At the r2SCAN level, an O atom (bonded to 3 In and 1 Zn; 2.56 Å from the defect) at an O vacancy holding two H (charge +2; as one H on metal and a hydroxyl; the missing O was bonded to 1 In, 1 Ga and 2 Zn; nearest metals Ga at 1.8 Å, Zn at 2.1 Å, In at 2.3 Å, Zn at 2.5 Å and Zn at 3.3 Å) in amorphous InGaZnO₄ generated with a cooling rate of 270 K/ps (remark: such values missed their lab check; a learned potential made the glass) shows a C_Q (e²qQ/h) of ¹⁷O of 1.90 MHz and a quadrupolar asymmetry of 0.57.